First-principles data

HfWN2 (P-6m2, #187) by PET-MAD-S 1.6 (machine-learned potential) => formation energy -0.98 eV/atom
InGaO3 (R3c) by GGA-PBEsol => calculated band gap 1.67 eV; vs experiment: InGaO3 (β-Ga2O3 type, C2/m): band gap 3.3 eV (approximate)
AuInSe2, sheet, two layers, turned 180°, Au over Au by PBE+D3(BJ) => binding energy of the two layers 0.269 J/m²
MoTe2, sheet, two layers, turned 180°, Te over Te by optB86b-vdW => ionization energy 5.07 eV